Task: estimate the r²SCAN result for monoclinic YLuFe2CGe2 in No. 8.
Answer: average distance from the Lu site to its 2 nearest neighbors 2.529 Å